First-principles data

derived from the RPA on the spins' coupling (on r²SCAN+U's orbitals) run on Cs7Co7O16 (cesium cobalt oxide) (#215) finished: absolute total-energy difference between ferromagnetic order and the most favorable alternative spin ordering in the random-phase approximation = 344 meV per magnetic atom
derived from the RPA on the spins' coupling (on r²SCAN+U's orbitals) run on MnTcO3 (manganese technetium oxide) (#148) finished: absolute total-energy difference between ferromagnetic order and the most favorable alternative spin ordering in the random-phase approximation = 168 meV per magnetic atom